compound; system; functional; remark; result
gaseous Hf(CF3)(NMe2)3; name: tris(dimethylamido)(trifluoromethyl)hafnium; r2SCAN-D4//ωB97X-D3(BJ); "not checked against measurements; the ion is at best metastable; a dipole-bound anion wouldn't show in this basis"; adiabatic electron affinity (AEA) -0.12 eV
gaseous Cr(CO)5(CNMe); name: pentacarbonyl(methyl isocyanide)chromium; PBE0-D3(BJ)//ωB97X-D3(BJ); not checked against measurements; "AEA (anion consists of loosely bound fragments) 0.55 eV; negative-ion vertical detachment energy (ion made up of loosely held fragments) 2.88 eV"
gaseous Cr(CO)2(NO); name: dicarbonyl(nitrosyl)chromium; ωB97M-V//ωB97X-D3(BJ); "not checked against measurements; spin-contaminated"; adiabatic electron affinity (AEA) 1.29 eV
gaseous Hf(O)H2; name: dihydridooxohafnium; PBE0-D3(BJ)//ωB97X-D3(BJ); -; adiabatic electron affinity (AEA) 1.46 eV
gaseous HfH2; name: hafnium dihydride; r2SCAN-D4//ωB97X-D3(BJ); -; adiabatic electron affinity (AEA) 0.63 eV
gaseous HfCl2(NH3); name: amminedichlorohafnium; ωB97M-V//ωB97X-D3(BJ); "not checked against measurements; spin-contaminated"; "AEA (anion consists of loosely bound fragments) 0.68 eV; negative-ion vertical detachment energy (ion made up of loosely held fragments) 1.55 eV"
gaseous ZrO2; name: zirconium dioxide; CCSD(T)//ωB97X-D3(BJ); -; adiabatic electron affinity (AEA) 1.66 eV
gaseous Al(MeCp)Me2; name: dimethyl(methylcyclopentadienyl)aluminium; CCSD(T)//ωB97X-D3(BJ); "not checked against measurements; the ion is at best metastable"; "adiabatic EA (anion rearranges during geometry optimization) 0.05 eV; VDE (rearranged anion) 1.09 eV"
gaseous CoI(CO)3; name: tricarbonyliodocobalt; ωB97M-V//ωB97X-D3(BJ); "not checked against measurements; unsure, as CCSD(T) disagrees; a ground state's spin is unsure"; adiabatic electron affinity (AEA) 1.92 eV
gaseous W(CO)5(PH3); name: pentacarbonyl(phosphine)tungsten; PBE0-D3(BJ)//ωB97X-D3(BJ); not checked against measurements; "AEA (anion consists of loosely bound fragments) 0.69 eV; negative-ion vertical detachment energy (ion made up of loosely held fragments) 2.30 eV"
gaseous Zr(O)H; name: hydridooxozirconium; CCSD(T)//ωB97X-D3(BJ); spin-contaminated; adiabatic electron affinity (AEA) 1.38 eV
gaseous Zr(NHtBu)(OMe)2; name: (tert-butylamido)dimethoxozirconium; ωB97M-V//ωB97X-D3(BJ); not checked against measurements; adiabatic electron affinity (AEA) 0.21 eV
gaseous Pt(C2Me2)(CO)2; name: (2-butyne)dicarbonylplatinum; ωB97M-V//ωB97X-D3(BJ); "not checked against measurements; more diffuse functions might bind the anion more; the ion is at best metastable"; "adiabatic electron affinity (AEA) -0.02 eV; negative-ion vertical detachment energy 0.06 eV"
gaseous La(NCO)2; name: bis(isocyanato)lanthanum; ωB97M-V//ωB97X-D3(BJ); not checked against measurements; adiabatic electron affinity (AEA) 1.38 eV
gaseous AgBr; name: silver monobromide; r2SCAN-D4//ωB97X-D3(BJ); -; adiabatic electron affinity (AEA) 1.68 eV
gaseous CoF(tmeda); name: fluoro(tetramethylethylenediamine)cobalt; ωB97M-V//ωB97X-D3(BJ); "not checked against measurements; the ion is at best metastable"; AEA (anion consists of loosely bound fragments) -0.23 eV